| Formula | Symmetry | System | Theory | Remark | Result |
|---|---|---|---|---|---|
| monoclinic hafnia | P2₁/c | Ti-F pair (Ti_Hf–Fᵢ), charge -2, spin 1/2, about C1 symmetry, nucleus: Hf with 7 O at 2.06 to 2.24 Å, 3.37 Å from the atom with the most spin | HSE06 | - | spin-up minus spin-down electron count in the atom's Voronoi cell 0.003 electrons; atomic d spin population ρ_d (PAW sphere) 0.002 electrons |
| 4H-silicon carbide | - | B-Ge pair (B_Si–Ge_Si), 4H polytype, charge 0, spin 1/2, on the hexagonal site of Si and the hexagonal site of Si, about C1 symmetry, nucleus: Si with 4 C at 1.86 to 1.89 Å, 1.86 Å from the atom with the most spin, the lower in isotropic coupling's size of 2 such | DD-PBE0 on HSE06 geometries | - | spin-up minus spin-down electron count in the atom's Voronoi cell 0.006 electrons |
| ordered Hf₀.₅Zr₀.₅O₂ | Pc | Al-Y pair (Al_Hf–Y_Zr), polar orthorhombic phase, Hf and Zr in alternate (001) planes, charge -1, spin 1/2, about C1 symmetry, nucleus: Hf with 7 O at 2.03 to 2.28 Å, 4.63 Å from the atom with the most spin | PBEsol on HSE06 geometries | this charge is never the stable one | spin-up minus spin-down electron count in the atom's Voronoi cell 0.001 electrons |
| c-silicon | - | Sb-Se pair (Sb_Si–Se_Si), charge 0, spin 1/2, about C3v symmetry, nucleus: Si with 4 Si at 2.36 Å, 4.46 Å from the atom with the most spin, mean of 3 alike | r²SCAN on HSE06 geometries | probably depends on the cell's size | spin-up minus spin-down electron count in the atom's Voronoi cell 0.002 electrons |
| m-zirconium dioxide | - | Os dopant on a Zr site (Os_Zr), charge 0, spin 1, about C1 symmetry, nucleus: Zr with 7 O at 2.04 to 2.31 Å, 3.41 Å from the atom with the most spin | r²SCAN on HSE06 geometries | - | spin-up minus spin-down electron count in the atom's Voronoi cell 0.004 electrons |
| zircon-type hafnium orthosilicate | - | Y-Y pair (Y_Hf–Y_Hf), charge 0, spin 1, about C2h symmetry, nucleus: Y with 8 O at 2.13 to 2.45 Å, part of the defect, 2.35 Å from the atom with the most spin, mean of 2 alike | PBEsol on HSE06 geometries | - | spin-up minus spin-down electron count in the atom's Voronoi cell -0.007 electrons |
| zincblende gallium(III) arsenide | F-43m | Ga-N pair (Ga_As–N_As), charge -1, spin 1/2, about C1 symmetry, nucleus: Ga with 3 As at 2.44 to 2.48 Å and 1 Ga at 2.50 Å, 2.5 Å from the atom with the most spin | HSE06 | - | spin-up minus spin-down electron count in the atom's Voronoi cell 0.189 electrons; integrated s spin density inside the atomic PAW sphere 0.033 electrons; p-orbital spin population in the atom's PAW sphere 0.137 electrons; atomic d spin population ρ_d (PAW sphere) 0.010 electrons |
| alpha-Al2O3 | R-3c | C on Al's site next to Y on Al's site, charge 0, spin 1/2, about C1 symmetry, nucleus: Al with 6 O at 1.78 to 2.18 Å, 3.16 Å from the atom with the most spin, mean of 2 alike | DD-PBE0 on HSE06 geometries | - | spin-up minus spin-down electron count in the atom's Voronoi cell 0.007 electrons |